{"compound": "SiOₓ (amorphous, x = 1.75, cell formula Si40O70)", "system": "reaction Si-O + H2O → Si-OH + H-O of one molecule with one Si-O bond, in the product state after cleavage of one typical Si–O bond (length 1.63 Å, Si–O–Si angle 139°, Si center bound to 4 O, departing O to 2 Si)", "method": "r²SCAN+rVV10", "remark": "the glass is a bond-switching model; other bonds change too", "Bader charge on the attacked Si atom [e]": 3.26, "Bader charge on the leaving O atom [e]": -1.43, "Bader charge of the molecule-derived O [e]": -1.52, "transferred-H Bader charge [e]": 0.64}
{"compound": "V_O in TaN(001)/a-SiO2/TaN(001) with 4.0×10¹⁴ cm⁻² extra O", "system": "interface 1, a-SiO2 side, 3.9 Å from the electrode's surface plane, site bonded to 2 Si, 8.0×10¹³ /cm²", "method": "LAK", "remark": "one site in one model", "ΔN_Bader of the electrode due to the defect (positive for electrons gained)": 0.01}
{"compound": "quartz (silica)", "space_group": "P3_221", "system": "S_O defect, most favourable atomic arrangement for each defect charge", "method": "HSE", "remark": "not checked against measurements", "E(0/+1) - E_VBM [eV]": 1.51, "shift per unit pressure of the (+1/0) defect level measured from the valence band edge, ET − EV [meV/GPa]": 55, "linear pressure coefficient of E_CBM − ε(+1/0) [meV/GPa]": 50}
{"compound": "H_i in a-In-Ga-O (In:Ga = 3:1)", "system": "EF − E_CBM = 0, Δμ = 0 with respect to ½H2", "method": "HISS", "remark": "a learned potential made the glass; not checked against measurements", "std. dev. of formation energy over sites, q = +1 [eV]": 0.24}
{"compound": "reaction SiN(CH3)2* → N(CH3)2* + Si* on Si-terminated ZrSi2(021) (axes c < a < b)", "method": "optB88-vdW//rev-vdW-DF2", "remark": "the same calculation in rev-vdW-DF2 missed its lab check", "activation energy (Ea) relative to the adsorbed reactant state [eV]": 0.93}
{"compound": "interstitial H near the interfaces of the Si(001)/SiO2/HfO2 stack", "system": "defect 1.6 Å deep in amorphous SiO2 from its interface (no. 1) with the top surface of (001)-oriented Si, bonding to 1 Si at net charge +1 and 1 Si at -1", "method": "HSE", "remark": "one site in one model", "net magnetic moment (spin only) in charge state 0 [Bohr magnetons]": 1, "IAO charge of the H atom, charge state 0 [e]": 0.01, "largest Hirshfeld atomic magnetic moment, on H, in charge state 0 [Bohr magnetons]": 0.74}
{"compound": "Se-doped GaN (P63mc, 1.39% of N sites substituted, 6.1×10²⁰ cm⁻³)", "system": "periodically repeated neutral dopants, lattice constants fixed at the undoped r2SCAN values, no SOC", "method": "TASK on r²SCAN geometries", "remark": "the same calculation in HSE06 missed its lab check", "computed ΔEg (undoped host, same electron density, jellium background) [eV]": -0.024, "absorption-edge blueshift for the pristine host with as many added electrons and a uniform compensating background [eV]": 1.050, "optical mass m_opt with the donors replaced by host atoms and jellium at the same free-electron count [m₀]": 0.362, "Drude plasma frequency of the pristine host with the same electron concentration and a uniform compensating background [eV]": 1.53}
{"compound": "reaction [Al(N(CH3)2)3]2(g) + Cu(P(CH3)3)Cp(g) → CuAl(s) + AlCp(g) + P(CH3)3(g) + 6 CH3NCH2(g) + 3 H2(g)", "method": "r²SCAN+rVV10//rev-vdW-DF2", "remark": "this method missed its lab check, putting depositions too far uphill", "ZPE-uncorrected reaction energy (electronic energies only) [eV]": 11.81, "ΔG_rxn (200 °C, each gas at 1 bar) [eV]": 3.99, "ΔG_rxn (300 °C, each gas at 1 bar) [eV]": 2.61, "ΔG_rxn (400 °C, each gas at 1 bar) [eV]": 1.24}
{"compound": "surface reaction Mo(NH2)I4(ads) → Mo(NH)I4(ads) + H(ads) on the Mo/N-terminated (001) plane of β-Mo2N", "method": "harmonic transition-state theory on optB88-vdW//rev-vdW-DF2", "remark": "the same calculation in rev-vdW-DF2 missed its lab check on barriers; a pose with a barely broken bond is lower; close to its periodic image, so may depend on the cell's size", "log₁₀(k_−1/s⁻¹), reverse step, per site with θ = 1 for each reacting adsorbate, T = 300 °C": 3.6}
{"compound": "[Ni(C2H4N4)(OH)(H2O)4]⁺(aq)", "system": "octahedral, triplet, ligand bound by 1 ring N, protonated at ring N; ligand, in any protonation state: 3-amino-1,2,4-triazole", "method": "B3LYP-D4/C-PCM with 12 explicit outer waters", "Ni–N(ligand ring) bond length (mean) [Å]": 2.077, "average Ni–O distance to the hydroxo ligands [Å]": 2.060, "average Ni–OH₂ bond length [Å]": 2.131, "number of solute–outer water hydrogen bonds with the solute as donor": 9, "number of H-bonds accepted from outer-shell waters": 5}
{"compound": "the reaction Al(CH2CHCH2)(N(CH3)2)2* → Al(N(CH3)2)2* + CH2CHCH2* on Al/Co-terminated CoAl(110)", "method": "r²SCAN+rVV10//rev-vdW-DF2", "remark": "the same calculation in rev-vdW-DF2 missed its lab check; the program warned about an electronic state; the slab's lower magnetic state isn't used", "activation energy (Ea) relative to the adsorbed reactant state [eV]": 0.20}
{"compound": "WOI2 on W(110)", "method": "detailed balance with unit sticking on r²SCAN+rVV10//rev-vdW-DF2", "remark": "the same calculation in rev-vdW-DF2 missed its lab check on binding energies; some starts fell apart, so it may be short-lived", "log10 of the desorption rate constant in s⁻¹ at 200 °C": -48.9, "log10 of the desorption rate constant in s⁻¹ at 300 °C": -37.1, "log10 of the desorption rate constant in s⁻¹ at 400 °C": -28.8}
{"compound": "free-standing monolayer 1H-MoS2 with a 21.8°, S-S-bonded 5-7 tilt boundary and one adsorbed Zr atom", "system": "at the first-order saddle point of the penetration path", "method": "r²SCAN+rVV10", "remark": "the spin state depends on the k-mesh", "Hirshfeld spin moment of Zr [Bohr magnetons]": 0.00, "total magnetization [Bohr magnetons]": 2}
{"compound": "amorphous oxide with a metal composition of In:Ga:Zn = 4:1:1", "system": "O atom (bonded to 2 In and 1 Ga; 3.99 Å from the defect) at an O vacancy holding one H (charge -1; as H on metal; the missing O was bonded to 2 In and 1 Ga; nearest metals In at 1.7 Å, In at 1.8 Å, In at 2.1 Å, In at 3.0 Å and In at 3.6 Å)", "method": "r²SCAN", "remark": "such values missed their lab check; a learned potential made the glass; it may ionize in a larger cell; metals trap two of the electrons, and in HSE06 such forms are almost never as stable as charge +1", "¹⁷O quadrupolar coupling constant C_Q [MHz]": 4.50, "quadrupolar asymmetry": 0.65}
{"compound": "amorphous Ga-Zn oxide (Ga:Zn = 2:1)", "system": "H atom (of a hydroxyl; nearest O at 1.000 and 1.75 Å; its O has Ga at 1.95 Å (which has 5 O), Zn at 2.10 Å (4 O), Zn at 2.10 Å (5 O)) at interstitial H (charge +1; as a hydroxyl; nearest metals Ga at 2.4 Å, Zn at 2.5 Å, Zn at 2.5 Å, Ga at 2.7 Å and Ga at 2.8 Å)", "method": "LAK on r²SCAN geometries", "remark": "such values missed their lab check, which had only other elements; a learned potential made the glass", "²H C_Q [MHz]": 0.191, "quadrupolar asymmetry": 0.05}
{"compound": "Cu interstitial in a-AlN", "system": "+1 charge state, average over supercells", "method": "r²SCAN", "remark": "a learned potential made the glass", "Bader charge of copper (Cu) at the saddle point of the diffusion hop [e]": 0.31, "total magnetisation at the diffusion saddle point [Bohr magnetons]": 0, "nearest-neighbour distance of Cu at the migration saddle point [Å]": 1.95, "distortion energy of the amorphous matrix at the saddle point for migration [eV]": 2.12}